DFT-r2SCAN gives CrVO4-type InPO4 a bulk over shear modulus of 1.74, a longitudinal sound speed of 6.10 km/s, a transverse sound speed of 3.48 km/s, a mean sound speed of 3.87 km/s, a Debye temperature of 501 K and a minimum lattice thermal conductivity of 1.4 W/(m K).
DFT-r2SCAN gives CuSbF7 (Imma) a bulk over shear modulus of 1.66, a longitudinal sound speed of 2.96 km/s, a transverse sound speed of 1.71 km/s, a mean sound speed of 1.90 km/s, a Debye temperature of 226 K and a minimum lattice thermal conductivity of 0.57 W/(m K).
DFT-r2SCAN predicts that Hf2S3 (Cc, #9) (remark: metallic, and in good metals electrons carry most of the heat) has a bulk over shear modulus of 1.60, a longitudinal sound speed of 4.66 km/s, a transverse sound speed of 2.72 km/s, a mean sound speed of 3.02 km/s, a Debye temperature of 332 K and a minimum lattice thermal conductivity of 0.76 W/(m K).
r2SCAN+rVV10 predicts that LaFeC (Fmmm, #69) (remark: metallic, and in good metals electrons carry most of the heat) has a bulk over shear modulus of 2.67, a longitudinal sound speed of 3.97 km/s, a transverse sound speed of 1.98 km/s, a mean sound speed of 2.22 km/s, a Debye temperature of 258 K and a minimum lattice thermal conductivity of 0.67 W/(m K).
DFT-r2SCAN gives SrIrPdSn2 (P4/nmm, #129) (remark: metallic, and in good metals electrons carry most of the heat) a bulk over shear modulus of 2.43, a longitudinal sound speed of 4.00 km/s, a transverse sound speed of 2.06 km/s, a mean sound speed of 2.31 km/s, a Debye temperature of 243 K and a minimum lattice thermal conductivity of 0.57 W/(m K).
DFT-r2SCAN gives Mo2RuPd (I4/mmm) (remark: metallic, and in good metals electrons carry most of the heat) a bulk over shear modulus of 2.02, a longitudinal sound speed of 6.40 km/s, a transverse sound speed of 3.50 km/s, a mean sound speed of 3.90 km/s, a Debye temperature of 474 K and a minimum lattice thermal conductivity of 1.2 W/(m K).
DFT-r2SCAN gives Rh4Zn (I4/m, #87) (remark: metallic, and in good metals electrons carry most of the heat) a bulk over shear modulus of 2.14, a longitudinal sound speed of 5.82 km/s, a transverse sound speed of 3.12 km/s, a mean sound speed of 3.48 km/s, a Debye temperature of 434 K and a minimum lattice thermal conductivity of 1.2 W/(m K).
DFT-r2SCAN predicts that CuSc5S4 (C2/m, #12) (remark: metallic, and in good metals electrons carry most of the heat) has a bulk over shear modulus of 1.68, a longitudinal sound speed of 6.72 km/s, a transverse sound speed of 3.87 km/s, a mean sound speed of 4.30 km/s, a Debye temperature of 489 K and a minimum lattice thermal conductivity of 1.2 W/(m K).
r2SCAN+rVV10 gives Ba2ZnHfSe5 (Cmc21, #36) a bulk over shear modulus of 1.86, a longitudinal sound speed of 3.55 km/s, a transverse sound speed of 1.99 km/s, a mean sound speed of 2.21 km/s, a Debye temperature of 218 K and a minimum lattice thermal conductivity of 0.46 W/(m K).
r2SCAN+rVV10 gives Sb2S6O21 (P-1, #2) a bulk over shear modulus of 1.70, a longitudinal sound speed of 3.75 km/s, a transverse sound speed of 2.15 km/s, a mean sound speed of 2.39 km/s, a Debye temperature of 301 K and a minimum lattice thermal conductivity of 0.80 W/(m K).
DFT-r2SCAN gives Ca2AuP (P21/m, #11) a bulk over shear modulus of 1.77, a longitudinal sound speed of 4.31 km/s, a transverse sound speed of 2.44 km/s, a mean sound speed of 2.72 km/s, a Debye temperature of 282 K and a minimum lattice thermal conductivity of 0.62 W/(m K).
r2SCAN+rVV10 gives TlInI2 (Amm2, #38) a bulk over shear modulus of 2.05, a longitudinal sound speed of 2.21 km/s, a transverse sound speed of 1.20 km/s, a mean sound speed of 1.34 km/s, a Debye temperature of 120 K and a minimum lattice thermal conductivity of 0.23 W/(m K).
DFT-r2SCAN gives Sc5MgIn2 (Amm2) (remark: metallic, and in good metals electrons carry most of the heat) a bulk over shear modulus of 1.82, a longitudinal sound speed of 5.07 km/s, a transverse sound speed of 2.85 km/s, a mean sound speed of 3.17 km/s, a Debye temperature of 333 K and a minimum lattice thermal conductivity of 0.74 W/(m K).
r2SCAN+U gives Fe6O5F7 (P1, #1) a bulk over shear modulus of 2.48, a longitudinal sound speed of 7.03 km/s, a transverse sound speed of 3.60 km/s, a mean sound speed of 4.03 km/s, a Debye temperature of 537 K and a minimum lattice thermal conductivity of 1.6 W/(m K).
DFT-r2SCAN gives Y5NiAg4 (P4/mmm, #123) (remark: metallic, and in good metals electrons carry most of the heat) a bulk over shear modulus of 2.58, a longitudinal sound speed of 4.09 km/s, a transverse sound speed of 2.07 km/s, a mean sound speed of 2.32 km/s, a Debye temperature of 243 K and a minimum lattice thermal conductivity of 0.57 W/(m K).
DFT-r2SCAN predicts that YNi2Cu (R-3m) has a bulk over shear modulus of 2.66, a longitudinal sound speed of 5.12 km/s, a transverse sound speed of 2.56 km/s, a mean sound speed of 2.87 km/s, a Debye temperature of 351 K and a minimum lattice thermal conductivity of 0.96 W/(m K).
r2SCAN+rVV10 gives Mn3PS8 (R-3m, #166) a bulk over shear modulus of 1.52, a longitudinal sound speed of 4.81 km/s, a transverse sound speed of 2.85 km/s, a mean sound speed of 3.15 km/s, a Debye temperature of 356 K and a minimum lattice thermal conductivity of 0.84 W/(m K).
DFT-r2SCAN predicts that Mg5Au3 (I4/mcm, #140) (remark: metallic, and in good metals electrons carry most of the heat) has a bulk over shear modulus of 2.35, a longitudinal sound speed of 3.89 km/s, a transverse sound speed of 2.02 km/s, a mean sound speed of 2.27 km/s, a Debye temperature of 254 K and a minimum lattice thermal conductivity of 0.63 W/(m K).
DFT-r2SCAN gives LaPd4Al (Cmmm, #65) (remark: metallic, and in good metals electrons carry most of the heat) a bulk over shear modulus of 2.95, a longitudinal sound speed of 4.61 km/s, a transverse sound speed of 2.23 km/s, a mean sound speed of 2.50 km/s, a Debye temperature of 283 K and a minimum lattice thermal conductivity of 0.73 W/(m K).
DFT-r2SCAN gives VRh5Al4 (P4/mmm, #123) (remark: metallic, and in good metals electrons carry most of the heat) a bulk over shear modulus of 2.09, a longitudinal sound speed of 6.44 km/s, a transverse sound speed of 3.48 km/s, a mean sound speed of 3.89 km/s, a Debye temperature of 488 K and a minimum lattice thermal conductivity of 1.3 W/(m K).
DFT-r2SCAN predicts that Ba2ScIrO6 (Fm-3m, #225) has a bulk over shear modulus of 1.77, a longitudinal sound speed of 6.21 km/s, a transverse sound speed of 3.53 km/s, a mean sound speed of 3.92 km/s, a Debye temperature of 490 K and a minimum lattice thermal conductivity of 1.3 W/(m K).
DFT-r2SCAN gives Mg5Rh6Sb (Immm) (remark: metallic, and in good metals electrons carry most of the heat) a bulk over shear modulus of 1.73, a longitudinal sound speed of 5.58 km/s, a transverse sound speed of 3.19 km/s, a mean sound speed of 3.54 km/s, a Debye temperature of 428 K and a minimum lattice thermal conductivity of 1.1 W/(m K).
DFT-r2SCAN predicts that Ca3Ag2Ge (P-3m1, #164) (remark: metallic, and in good metals electrons carry most of the heat) has a bulk over shear modulus of 1.66, a longitudinal sound speed of 4.19 km/s, a transverse sound speed of 2.42 km/s, a mean sound speed of 2.69 km/s, a Debye temperature of 276 K and a minimum lattice thermal conductivity of 0.60 W/(m K).
DFT-r2SCAN predicts that BaV10S16 (P-1, #2) has a bulk over shear modulus of 1.56, a longitudinal sound speed of 5.51 km/s, a transverse sound speed of 3.24 km/s, a mean sound speed of 3.59 km/s, a Debye temperature of 403 K and a minimum lattice thermal conductivity of 0.95 W/(m K).
DFT-r2SCAN gives La2Pt3AgSi4 (P-4m2) (remark: metallic, and in good metals electrons carry most of the heat) a bulk over shear modulus of 2.18, a longitudinal sound speed of 4.85 km/s, a transverse sound speed of 2.59 km/s, a mean sound speed of 2.89 km/s, a Debye temperature of 325 K and a minimum lattice thermal conductivity of 0.79 W/(m K).
DFT-r2SCAN predicts that LiSrSbS3 (P21/c) has a bulk over shear modulus of 1.86, a longitudinal sound speed of 3.89 km/s, a transverse sound speed of 2.18 km/s, a mean sound speed of 2.42 km/s, a Debye temperature of 248 K and a minimum lattice thermal conductivity of 0.54 W/(m K).
DFT-r2SCAN predicts that MgGaAlS4 (I-4, #82) has a bulk over shear modulus of 1.84, a longitudinal sound speed of 5.37 km/s, a transverse sound speed of 3.01 km/s, a mean sound speed of 3.35 km/s, a Debye temperature of 355 K and a minimum lattice thermal conductivity of 0.80 W/(m K).
r2SCAN+rVV10 predicts that Y5As4Te (C2/m) (remark: metallic, and in good metals electrons carry most of the heat) has a bulk over shear modulus of 1.46, a longitudinal sound speed of 5.19 km/s, a transverse sound speed of 3.11 km/s, a mean sound speed of 3.44 km/s, a Debye temperature of 349 K and a minimum lattice thermal conductivity of 0.74 W/(m K).
DFT-r2SCAN predicts that SrMgAg2 (P63/mmc) (remark: metallic, and in good metals electrons carry most of the heat) has a bulk over shear modulus of 2.03, a longitudinal sound speed of 3.35 km/s, a transverse sound speed of 1.83 km/s, a mean sound speed of 2.04 km/s, a Debye temperature of 205 K and a minimum lattice thermal conductivity of 0.44 W/(m K).
DFT-r2SCAN gives Mg2PdGa3 (P63/mmc, #194) (remark: metallic, and in good metals electrons carry most of the heat) a bulk over shear modulus of 2.39, a longitudinal sound speed of 4.80 km/s, a transverse sound speed of 2.49 km/s, a mean sound speed of 2.78 km/s, a Debye temperature of 324 K and a minimum lattice thermal conductivity of 0.83 W/(m K).
DFT-r2SCAN gives La2Pt6Ge (C2/m, #12) (remark: metallic, and in good metals electrons carry most of the heat) a bulk over shear modulus of 3.27, a longitudinal sound speed of 3.89 km/s, a transverse sound speed of 1.81 km/s, a mean sound speed of 2.04 km/s, a Debye temperature of 227 K and a minimum lattice thermal conductivity of 0.59 W/(m K).
r2SCAN+rVV10 predicts that La4SbSeS2 (P2/m) (remark: metallic, and in good metals electrons carry most of the heat) has a bulk over shear modulus of 1.83, a longitudinal sound speed of 4.63 km/s, a transverse sound speed of 2.61 km/s, a mean sound speed of 2.90 km/s, a Debye temperature of 283 K and a minimum lattice thermal conductivity of 0.59 W/(m K).